Formula  Space group  Method  Remark  ΔH_mix relative to Ba2IrBiO6 (P-1) and Sr2IrBiO6 (P-1) [meV atom⁻¹]
triclinic BaSrIrBiO6  P1, triclinic  r²SCAN  doubtful  9.627